Task: estimate the HSE06@PBE result for SnGe2SiO8 (C2/m, monoclinic) (+0.5% uniaxial strain along [001]).
Answer: computed lowest direct band-gap energy E_dir 3.707 eV

Q: What does PBEsol give for NaInI2O6 (Pc) (on the lattice of NaLiI2O6)?
A: The computed lowest direct band-gap energy E_dir is 0.732 eV.

Task: estimate the PBEsol result for MgTiNi2Bi2 (R3m, rhombohedral) (+1% biaxial strain in the (0001) plane) (remark: doubtful: the gap is so narrow that the bands may be crossed or inverted).
Answer: computed lowest direct band-gap energy E_dir 0.429 eV

Q: What does GW (G0W0 from PBE) give for Cd2Zn2S3Se (P3m1, trigonal)?
A: The computed lowest direct band-gap energy E_dir is 1.595 eV.